Computed values

With HSE06 hybrid DFT, we obtain for a (010)-oriented BaAg5Ga2 surface in Immm, orthorhombic (7.5 Å slab) a theoretical band gap of 0.00 eV.
Calculations on Ta6CrGa in Pm-3, cubic with HSE06 hybrid DFT yield a volume of 17.2 Å³/atom.
Calculations on Al_Si in nickel monosilicide in Pmmn, orthorhombic (25% Al doping) with r2SCAN meta-GGA yield a lattice constant a of 2.898 Å, a lattice constant b of 3.323 Å, a lattice constant c of 4.763 Å, a mean distance from the doped site to its 6 nearest neighbours of 2.401 Å and a change in volume per atom of 1.430 %.
Calculations on V_Ca (q = 0) in Ca2AsI in R-3m, rhombohedral (28-atom host supercell) with DFT (PBEsol) yield a theoretical widest gap near the Fermi level of 1.206 eV and a theoretical gap between filled and empty levels of 0.133 eV.
With DFT (PBEsol), we obtain for a (001)-oriented strontium zirconate surface in C2/c, monoclinic (5.5 Å slab) an electron affinity of 2.60 eV.
With HSEsol, we obtain for a (100)-oriented Ba2Au2Sn surface in Immm, orthorhombic (4.8 Å slab) a theoretical band gap of 0.36 eV.
With DFT (PBEsol), we obtain for Nb2Co2GaSb in I-42d, tetragonal an elastic Debye temperature of 433.0 K.
With r2SCAN meta-GGA, we obtain for La2Pd2SiAs in P-6m2 a density of states within about 0.2 eV of the Fermi level of 0.489 states/eV per atom.
With PBEsol+DMFT, we obtain for a neutral Ti vacancy (next to 6 Co and 2 Ti) in Ti4Co3 in R-3 (28-atom cell) a largest lasting moment of a d shell in the paramagnet of 0.308 μB and a largest instantaneous moment of a d shell of 1.666 μB.
Calculations on a (10-10) slab of beta1-potassium hexafluorouranate(IV) (22.7 Å slab) with r2SCAN meta-GGA yield a largest spin moment on one atom of 1.698 μB.
With r2SCAN meta-GGA, we obtain for a (001)-oriented ScZr8 surface in I4/mmm, tetragonal (6.6 Å slab) a work function of 3.62 eV.
With SOGGA, we obtain for a (11-20)-oriented CaZrP2 surface in R3m, rhombohedral (3.8 Å slab) an ionization potential of 4.40 eV.
Calculations on a neutral Tc vacancy in Cs2TcBr4I2 in I4/mmm (36-atom cell) with DFT (PBEsol) (remark: doubtful: a missing or small moment may come from starting with too little spin, or none) yield a density of states within about 0.4 eV of the Fermi level of 0.765 states/eV per atom.
With HSE06 hybrid DFT, we obtain for W_Ti (site 1 of 2) in Ti2NbMo3N6 in R3, rhombohedral (site fraction 1/8) (remark: doubtful) a substitution energy of 2.92 eV.
With r2SCAN meta-GGA, we obtain for Al3Sc6InGa2N12 in P-1, triclinic (remark: doubtful) an electron effective mass of 0.48 m_e.
With HSE06 hybrid DFT, we obtain for As substituting for O (site 1 of 4) in TaVO5 in Pnma (1 in 20) (remark: doubtful: it includes the strain energy of another functional's geometry) a substitution energy of 6.89 eV.